When rhombohedral Cd2Zn2S3Te in R3m (-2% biaxial strain in the (0001) plane) is calculated with r2SCAN, the energy relative to the unstrained structure is 6.431 meV/atom and the average in-plane stress (tensile positive) is -2.159 GPa.
When Pd2Ag2Al in I4/mmm (+3% shear strain between [100] and [001]) is calculated with EAM (force field), the energy relative to the unstrained structure is 2.420 meV/atom and the shear stress is 1.601 GPa.
We ran rev-vdW-DF2 on HfZrS2Se2 in Cm (+3% uniaxial strain along [010], other dimensions held) and found that its energy relative to the unstrained structure is 7.707 meV/atom and its uniaxial normal stress (compression negative) is 3.496 GPa.
When tetragonal TiGeO4 in I-4m2 (+2% biaxial strain in the (001) plane, other dimensions held) is calculated with rigid-ion Morse (force field), the energy relative to the unstrained structure is 13.69 meV/atom and the average in-plane stress (tensile positive) is 9.550 GPa.
When trigonal ScGaAlN3 in P3m1 (-1.5% biaxial strain in the (0001) plane) is calculated with PBEsol, the energy relative to the unstrained structure is 8.343 meV/atom and the average in-plane stress (tensile positive) is -9.048 GPa.
When GaAlNP in R3m (+1% biaxial strain in the (0001) plane, other dimensions held) is calculated with PBEsol, the energy relative to the unstrained structure is 2.242 meV/atom and the average in-plane stress (tensile positive) is 2.339 GPa.
When Hf2GaN in P63/mmc (+1.5% uniaxial strain along [1-100]) is calculated with GAM, the energy relative to the unstrained structure is 2.654 meV/atom and the uniaxial normal stress (compression negative) is 3.705 GPa.
We ran PBEsol on rhombohedral ordered Mg0.4Cd0.6S in R3m (+1.5% biaxial strain in the (0001) plane, other dimensions held) and found that its energy relative to the unstrained structure is 4.482 meV/atom and its average in-plane stress (tensile positive) is 1.951 GPa.
When GaNbO4 in C2/m (+4.5% biaxial strain in the (010) plane, other dimensions held) is calculated with PET-MAD-S 1.6 (machine-learned potential), the energy relative to the unstrained structure is 52.43 meV/atom and the average in-plane stress (tensile positive) is 12.97 GPa.
When trigonal ZnCd2Se3 in P3m1 (-2% uniaxial strain along [0001]) is calculated with PBEsol, the energy relative to the unstrained structure is 2.315 meV/atom and the uniaxial normal stress (compression negative) is -1.405 GPa.
We ran r2SCAN on KYS2 in R-3m (+1% biaxial strain in the (11-20) plane) and found that its energy relative to the unstrained structure is 1.566 meV/atom and its average in-plane stress (tensile positive) is 0.958 GPa.
We ran optB88-vdW on monoclinic lithium hydrogen selenide in Cc (+1.6% uniaxial strain along [001], other dimensions held) and found that its energy relative to the unstrained structure is 0.442 meV/atom and its uniaxial normal stress (compression negative) is 0.512 GPa.
We ran r2SCAN on BeCN2 in I-4m2 (-2% uniaxial strain along [001]) and found that its energy relative to the unstrained structure is 4.916 meV/atom and its uniaxial normal stress (compression negative) is -7.967 GPa.
When GeSi5 in P3m1 (-2.25% biaxial strain in the (0001) plane, other dimensions held) is calculated with LDA, the energy relative to the unstrained structure is 15.92 meV/atom and the average in-plane stress (tensile positive) is -5.874 GPa.
We ran r2SCAN+D4 on In4P3Sb in Amm2 (+1.5% biaxial strain in the (100) plane, other dimensions held) and found that its energy relative to the unstrained structure is 5.304 meV/atom and its average in-plane stress (tensile positive) is 2.007 GPa.
When cubic Cs2NaAlF6 in Fm-3m (+1% biaxial strain in the (001) plane) is calculated with PET-OMat-S (machine-learned potential), the energy relative to the unstrained structure is 0.308 meV/atom and the average in-plane stress (tensile positive) is 0.294 GPa.
When beta-yttrium disilicate in C2/m (+2% biaxial strain in the (001) plane) is calculated with MACE-MPA-0 (machine-learned potential), the energy relative to the unstrained structure is 6.217 meV/atom and the average in-plane stress (tensile positive) is 3.701 GPa.
When CuAgAl2C2O2Cl8 in P1 (-0.75% uniaxial strain along [010]) is calculated with r2SCAN+D3(BJ), the energy relative to the unstrained structure is 0.130 meV/atom and the uniaxial normal stress (compression negative) is -0.235 GPa.
We ran PET-MAD-S 1.6 (machine-learned potential) on monoclinic Ge4Sn2S4TeSe in Cm (-1.5% biaxial strain in the (001) plane, other dimensions held) (remark: doubtful: it relaxed to a cell whose proportions differ from the given one's by over 8%) and found that its energy relative to the unstrained structure is 3.041 meV/atom and its average in-plane stress (tensile positive) is -1.317 GPa.
When Pb3SeTe2 in Immm (+2% biaxial strain in the (001) plane) is calculated with r2SCAN, the energy relative to the unstrained structure is 6.838 meV/atom and the average in-plane stress (tensile positive) is 1.602 GPa.
We ran r2SCAN on monoclinic YScAl2N4 in C2/m (+3% biaxial strain in the (001) plane) and found that its energy relative to the unstrained structure is 16.14 meV/atom and its average in-plane stress (tensile positive) is 8.110 GPa.
We ran Stillinger-Weber (force field) on cubic mercury telluride in F-43m (-4.5% biaxial strain in the (001) plane) and found that its energy relative to the unstrained structure is 21.81 meV/atom and its average in-plane stress (tensile positive) is -2.291 GPa.
When tetragonal ordered CdS0.5Te0.5 in P-4m2 (+3.6% uniaxial strain along [100]) is calculated with PET-MAD-S 1.6 (machine-learned potential), the energy relative to the unstrained structure is 4.271 meV/atom and the uniaxial normal stress (compression negative) is 1.362 GPa.
We ran PBEsol on trigonal MgZn5S4Se2 in P3m1 (+1% biaxial strain in the (0001) plane) and found that its energy relative to the unstrained structure is 1.728 meV/atom and its average in-plane stress (tensile positive) is 1.317 GPa.